Task: estimate the rev-vdW-DF2 result for an adlayer of atomic H on Ir(100) (1.19 nm² cell).
Answer: surface work function at 15.9 adsorbates/nm² 5.54 eV, Bader net charge per adsorbed species (mean) at 15.9/nm² -0.11 e, surface work function at 21.0 adsorbates/nm² 5.18 eV, Bader net charge per adsorbed species (mean) at 21.0/nm² -0.08 e, surface work function at 23.5 adsorbates/nm² 4.95 eV and Bader net charge per adsorbed species (mean) at 23.5/nm² -0.07 e

Q: What does optB88-vdW//rev-vdW-DF2 give for Cl transfer to the surface (SiCl4* → SiCl3* + Cl*) on the Si-terminated (112) slab of tetragonal MoSi2 with a preadsorbed Br layer of 6.5 atoms nm⁻² (periodic surface cell of 1.24 square nanometres) (remark: the same calculation in rev-vdW-DF2 missed its lab check on clean surfaces' barriers; the surface itself rearranges; the layer has a lower arrangement that the search missed; the layer rearranges into a higher form than its reference, and a lower one may exist)?
A: The ETS − EIS, with the adsorbed reactant as initial state is 1.79 eV.

Task: estimate the RPBE on rescaled r2SCAN geometries result for H migration by the interstitial mechanism in NiSi2 [Fm-3m] (remark: not checked against measurements; reaching this path from the most stable site may cost more).
Answer: migration barrier for 3D diffusion without ZPE correction 0.08 eV and ZPE-corrected 3D migration barrier (ZPE from r2SCAN) 0.08 eV

Q: What does LAK on r2SCAN geometries give for an O atom (bonded to 2 In and 1 Ga; 3.75 Å from the defect) at interstitial H (charge -1; as a hydroxyl; nearest metals In at 2.4 Å, Ga at 2.6 Å, In at 2.6 Å, In at 2.7 Å and In at 2.8 Å) in amorphous In-Ga oxide (In:Ga = 3:1) (remark: such values missed their lab check; a learned potential made the glass; it may ionize in a larger cell; metals trap two of the electrons, and in HSE06 such forms are almost never as stable as charge +1)?
A: The electric quadrupole coupling constant C_Q of the O-17 nucleus is 5.75 MHz.

Task: estimate the RPBE//rev-vdW-DF2 result for the (CH3)2NNH2 adsorbate on molybdenum (110) with ethylbenzene preadsorbed at an areal density of 1.7 nm⁻² (1.75 nm² cell, PhEt: ethylbenzene) (remark: the same calculation in rev-vdW-DF2 missed its lab check on clean surfaces; the search may have missed a lower arrangement of the layer).
Answer: E_ads (negative if bound) 0.12 eV

Q: What does r2SCAN+rVV10 give for one H2O molecule in GeSe with an amorphous structure (remark: not checked against measurements; a learned potential made the glass)?
A: The ΔE_sol (free gas → lowest-energy site, negative if exothermic, median over 5 cells) is -0.54 eV and the median of the minimum-energy-site solution energies of 5 cells (ZPVE included, free gas as reference, negative means bound) is -0.47 eV.

Task: estimate the RPBE on rescaled r2SCAN geometries result for a free-standing 0.83 nm diameter [100] nanowire of OsAl [Pm-3m] (12 atoms per repeat, as Al6Os6) (remark: functionals differ widely on its moments; its moments gain little, and may vanish with more k-points).
Answer: maximum atomic magnetic moment 0.00 μB

Task: estimate the HSE06 (partly with r2SCAN force constants) + T-matrix and Boltzmann transport result for N on O's site in monoclinic HfO2 [P21/c] (threefold O site, charge +4, 1 unpaired electron, N relaxed off the site, like an interstitial beside a vacancy, no free-carrier scattering, averaged over directions) (remark: the same calculation in r2SCAN missed its lab check on dopants that give free carriers; the defect's scattering is probably a little low; leaves out scattering by the defect's spin or reorientation; the host's anharmonic force constants fit less well than usual).
Answer: κ_lat(300 K) at a defect concentration of 1×10¹⁷ cm⁻³ 13.0 W/m-K, phonon heat conductivity for 1 × 10¹⁸ defects per cubic centimetre at room temperature 13.0 W/m-K, lattice thermal conductivity κl (300 K, 1e19 defects/cm³) 12.5 W/m-K, lattice thermal conductivity κL (300 K, 1e20 defects/cm³) 9.50 W/m-K and lattice thermal conductivity at room temperature for a defect concentration of 1 × 10²¹ cm⁻³ 4.56 W/m-K

Task: estimate the HSE06-D3(BJ)//r2SCAN+rVV10 result for the reaction O-H* + O-Ta(NMe2)4* → (O)2Ta(NMe2)3* + HNMe2 (later ligand exchange; following O-H* + Ta(NMe2)5 → O-Ta(NMe2)4* + HNMe2; the grafted Ta is bonded to two O of the surface) on hydroxylated ZrO2(001) of the monoclinic phase, with 7.5 bridging OH groups per nm² (computational cell spanning 1.07 nm^2) (remark: not checked against measurements; other bonds change too).
Answer: reaction energy to the separated products 0.12 eV and ΔE_des (gaseous product) 0.57 eV

Q: What does r2SCAN+rVV10 give for the reaction O-Zr(NMe2)3* + H2O → O-Zr(NMe2)2(OH)* + HNMe2 (co-reactant's ligand exchange; following O-H* + Zr(NMe2)4 → O-Zr(NMe2)3* + HNMe2; the grafted Zr is bonded to one O and two OH of the surface) on hydroxylated hexagonal La2O3(0001) at a coverage of 10.0 OH per nm² (1.20 nm² simulation cell)?
A: The d(Zr-O) of the new bond, product is 2.11 Å.

Q: What does r2SCAN with a full core hole give for an O atom (of a hydroxyl; neighbours Ga at 1.86 Å (which has 4 O), Ga at 2.04 Å (5 O); H at 1.007 Å; 1.01 Å from the defect) at interstitial H (charge +1; as a hydroxyl; nearest metals Ga at 2.3 Å, Ga at 2.5 Å, Zn at 2.6 Å, Ga at 2.6 Å and Zn at 3.1 Å) in amorphous Ga-Zn mixed oxide with a molar Ga-to-Zn ratio of 5:1 (remark: such values missed their lab check; a learned potential made the glass)?
A: The O K-edge onset energy relative to that of the same atom in the defect-free cell is 1.72 eV and the centre-of-gravity shift of the O K-edge absorption spectrum with respect to the same atom in the defect-free cell is 1.29 eV.

Task: estimate the HSE06 ΔSCF result for a Si atom (bonded to 4 N at 1.70 to 1.84 Å; 1.9 Å from the defect's centre; 3.6 Å into the amorphous Si2N2O from the other interface) at an N vacancy (charge +1; 4.6 Å into the amorphous Si2N2O from the interface) in a stack of Si2N2O/Si(001) interface (remark: atoms' shifts narrowly missed their lab check; one small model of the interface; the frozen core made Si's shifts 12% too large in test molecules; includes this model's interface dipole).
Answer: Si 2p binding energy minus its mean over interior atoms of the silicon without the defect 3.37 eV

Q: What does HSE06 ΔSCF on r2SCAN geometries give for an O atom (neighbours Ga at 1.85 Å (which has 4 O), Ga at 1.85 Å (4 O), Ga at 1.97 Å (5 O); 2.5 Å from the defect) at an O vacancy (charge 0; the missing O was bonded to 3 Ga; nearest metals Ga at 1.5 Å, Ga at 2.0 Å, Ga at 2.1 Å, In at 3.5 Å and Ga at 3.7 Å) in amorphous In-Ga oxide (In:Ga = 1:5) (remark: not checked against measurements; a learned potential made the glass)?
A: The oxygen 1s core-level binding energy minus its mean value in the film without defects is 0.39 eV.

Task: estimate the r2SCAN+rVV10//rev-vdW-DF2 result for HI adsorbed on Ru/Si-terminated CsCl-type RuSi(110) precovered with 5.1 I per nm² (0.97 nm² cell) (remark: the same calculation in rev-vdW-DF2 missed its lab check on clean surfaces).
Answer: E_ads (negative if bound) -0.52 eV and adsorption energy relative to that on the clean surface (positive = destabilized) 0.13 eV

Task: estimate the r2SCAN+rVV10 on rescaled rev-vdW-DF2 geometries result for I in place of one Si atom in the top plane of the Si/Ti-terminated Ti5Si3(0001) surface (I relaxes off the site) (remark: the same calculation in rev-vdW-DF2 missed its lab check on pure metals; the slab may have a lower magnetic state).
Answer: E_sub (I from HI(g) − ½H2(g), Si to Si(s)) -1.15 eV

Q: What does r2SCAN on HSE06 geometries give for Li on the Ga site (Li_Ga) in beta-gallia [C2/m] (charge +1, spin 3/2, on the Ga site with 4 O at a mean 1.84 Å, about Cs symmetry, nucleus: O with 1 Li at 1.93 Å and 2 Ga at 2.03 Å, with the most spin) (remark: the ground state is unsure)?
A: The ¹⁷O nuclear quadrupole coupling e²Qq/h is -13.7 MHz and the Voronoi atomic spin population ρ is 0.877 electrons.

Task: estimate the PBEsol ΔSCF on HSE06 geometries result for an O atom (bonded to 1 Si at 1.63 Å and 2 Zr at 2.12 to 2.19 Å; 5.0 Å from the defect's centre; 0.1 Å into the amorphous ZrO2 from the interface) at an O vacancy (charge 0; 2.8 Å into the amorphous ZrO2 from the interface) in a stack of amorphous ZrO2 on an amorphous SiO2 substrate (remark: atoms' shifts narrowly missed their lab check; one small model of the interface; includes a wider rearrangement of the stack; atoms move off their sites).
Answer: O 1s binding energy shift relative to the average inside the defect-free amorphous ZrO2 0.78 eV, O 1s core-level shift in the initial-state approximation, relative to the average for atoms inside the amorphous ZrO2 in the absence of the defect 0.27 eV and O 1s CLS, screening part (ref. mean line inside defect-free a-ZrO2) 0.51 eV

Task: estimate the r2SCAN+rVV10 result for the pristine monoclinic WO3(001) slab after swapping 1.8 O atoms per nm² for 2 Cl atoms each (in-plane supercell area: 1.08 nm2).
Answer: mean net atomic charge (Bader) of added Cl with 1 W neighbors -0.48 e and ⟨d(Cl–W)⟩ for added Cl bonded to 1 W 2.312 Å

Q: What does r2SCAN on HSE06 geometries give for Co on the Ge site (Co_Ge) in rutile germanium oxide (charge 0, spin 1/2, about D2h symmetry, nucleus: O with 3 Ge at 1.86 to 1.91 Å, 3.46 Å from the atom with the most spin, mean of 4 alike) (remark: in a test radical the isotropic part was over 25% off the all-electron value)?
A: The ¹⁷O isotropic hyperfine coupling constant is 0.68 MHz and the uniaxial hyperfine constant b of the oxygen-17 nucleus (A∥ = a + 2b) is 0.39 MHz.

Q: What does DFT (PBEsol) give for Be-doped polar orthorhombic ZrO2 (Pca2₁) with Be on 3.12% of cation sites and charge-compensating vacancies on 1.56% of O sites (ε = 0% (biaxial), (111) film, Zr31BeO63 SQS supercell, uniform P reversal, spacer and polar layers trading places) (remark: the same calculation in r2SCAN+rVV10 missed its lab check; real films switch at far lower fields)?
A: The ideal coercive field from the steepest point of the switching energy profile, forward is 7.2 MV/cm and the intrinsic switching field from the maximum slope of the energy path, backward is 8.5 MV/cm.

Q: What does DLPNO-CCSD(T)/CBS//B3LYP-D4 plus ωB97M-V/SMD solvation give for the aqueous cleavage of the Si-H bond of SiH(NH2)2-H (a cluster model of hydrogen-rich nitride or polysilazane) by HF2⁻ (3 further explicit waters, etchant at 1 mol/L, a second alternative to the lowest path found, associative path) (remark: this method missed its lab check)?
A: The Gibbs free energy barrier at 25 °C (largest rise from the reactants or any preceding minimum) is 110.8 kJ mol⁻¹.

Q: What does DFT (PBEsol) give for the band of the symmetric C-H stretch of CH2 bonded to C and N (2 modes per cell) at the reacting site before the step O-H* + (O)2Hf(NEtMe)2* → (O)3Hf(NEtMe)* + HNEtMe (earlier: Hf(NEtMe)4 binds at O-H and loses NEtMe as HNEtMe, then the grafted group loses NEtMe as HNEtMe to another O-H) on amorphous SiO2 surface with 4.1 OH groups per nm² (slab model with a cell area of 1.5 nm²) (remark: not checked against measurements; one small patch, and a learned potential made the glass; rough, from few k-points)?
A: The IR intensity per cell summed over both in-plane directions is 46 km/mol.

Task: estimate the DLPNO-CCSD(T)/CBS//B3LYP-D4 plus ωB97M-V/SMD solvation result for the aqueous cleavage of the Si-H bond of SiF3-H by acid hydrolysis with H3O⁺ (3 further explicit waters, etchant at 1 mol/L, an alternative to the lowest path found, associative path) (remark: this method missed its lab check; probably too high, as the hydronium must stay beside the bond).
Answer: Gibbs free energy barrier at 25 °C (largest rise from the reactants or any preceding minimum) 115.5 kJ mol⁻¹

Task: estimate the rev-vdW-DF2//r2SCAN+rVV10 result for the etch step *Ga + *OH + HF(g) + H2O(g) → *Ga-F + H2O(g) + H2O(g) (HF turning OH into H2O, with H2O as the proton's relay) on GaN(0001), with OH on three in four of the top Ga atoms and H2O on the rest (1.05 nm² cell) (remark: not checked against measurements; a barrierless path may exist; a lower path may exist; the polar slab has an unscreened field; the surface is metastable, as it has a lower form).
Answer: relative energy of the transition state, with the separated reactants as zero -0.76 eV

Q: What does r2SCAN+rVV10 give for one H2 molecule in Na2Si2O5 with an amorphous structure (at one cell's bottleneck, in a ring of 2 Na, 5 Si and 7 O atoms, centred 1.1 Å from the nearest atom of the undisturbed glass, closest contact H to O 2.15 Å) (remark: not checked against measurements; a learned potential made the glass; bonds of the glass change; one of the path's saddles is unconfirmed, so the barrier may be too low)?
A: The permeation energy barrier ΔE_perm (top of the easiest pathway through the glass, with the free gas as zero) is 0.42 eV, the migration barrier from the lowest-energy site to the highest saddle point on the most favorable path through the glass is 0.56 eV and the zero-point vibrational energy correction to the permeation barrier height is 0.12 eV.

Task: estimate the r2SCAN with semicore states result for an O atom (bonded to 4 In at 2.08 to 2.38 Å) in glassy In2O3 (defect-free, melt-quenched sample 5) (remark: such values missed their lab check; a learned potential made the glass).
Answer: electric quadrupole coupling constant C_Q of the O-17 nucleus 1.87 MHz

Task: estimate the PW6B95-D3(BJ)//ωB97X-D3(BJ) result for the gas-phase abstraction Rh(C2H4)2(acac) + O → Rh(CH3C(O)CHC(CH2)O)(C2H4)2 + OH (acac: acetylacetonate) (remark: the same calculation in ωB97M-V missed its lab check on activation energies).
Answer: activation enthalpy ΔH‡ at 298 K for the triplet pathway from isolated reactants 4.9 kJ mol⁻¹

Q: What does HSE06 on r2SCAN geometries give for bulk BAs (F-43m) in which 1.56% of the arsenic sites are occupied by silicon (impurity density 5.7×10²⁰ cm⁻³) (neutral dopants in a periodic supercell, undoped r2SCAN lattice parameters, without SOC) (remark: not checked against measurements)?
A: The depth of EF below the valence-band edge for rigid undoped-host bands with the same hole count is 0.248 eV and the DOS at the Fermi level in the rigid-band approximation (undoped host, same hole density) is 3.6e+21 per eV per cm³.

Q: What does LAK on r2SCAN geometries give for an O atom (bonded to 4 Zn at 1.94 to 2.03 Å) in amorphous In-Zn mixed oxide with a molar In-to-Zn ratio of 1:5 (defect-free, melt-quenched sample 4) (remark: such values missed their lab check; a learned potential made the glass)?
A: The electric quadrupole coupling constant C_Q of the O-17 nucleus is -1.96 MHz.

Task: estimate the r2SCAN+rVV10 result for the band of the Mo-O stretch of O bonded to Mo and Zn (one mode per cell) at the reacting site after the step MoO2Cl2 → MoO2Cl* + Cl* on pristine wurtzite ZnO(10-10) surface (slab model with a cell area of 1.3 nm²) (remark: the product may have lower forms).
Answer: average interatomic distance in the bonds that stretch 1.748 Å and k∥ (Cartesian, interatomic, along the bond) 34.7 eV/Å²

Task: estimate the RPBE//r2SCAN+rVV10 result for the reaction Hf(NH2)2* + 2 F* → Hf vacancy + HfF2(NH2)2(g) at a top Hf atom (originally bonded to 6 F) on HfF4(100) (1.52 nm² cell) (remark: not checked against measurements).
Answer: etch product desorption energy 1.41 eV

Task: estimate the r2SCAN+rVV10 result for cleavage on the (0001) plane of Bi2Te3 [R-3m] (tetradymite structure, cut between atomic planes 2.97 Å apart, with Te outermost on both sides).
Answer: cohesive stress at a rigid separation of 0.15 Å 0.46 GPa, cohesive stress at a rigid separation of 0.3 Å 0.80 GPa, cohesive stress at a rigid separation of 0.45 Å 1.01 GPa, cohesive stress at a rigid separation of 0.6 Å 1.13 GPa, cohesive stress at a rigid separation of 0.8 Å 1.20 GPa and cohesive stress at a rigid separation of 0.88 Å 1.21 GPa